Computed values

Q: What does r2SCAN+rVV10 give for tetragonal (P42/nmc) HfO2 with V on 6.25% of the cation sites and N on 3.12% of the anion sites (stress-free, one quasi-random Hf30V2O62N2 cell) (remark: the tetragonal cell is distorted, and is tetragonal only on average)?
A: The ⟨Z*⟩ of V is 4.82 e, the ⟨Z*⟩ of Hf is 5.31 e, the ⟨Z*⟩ of O is -2.64 e and the ⟨Z*⟩ of N is -2.59 e.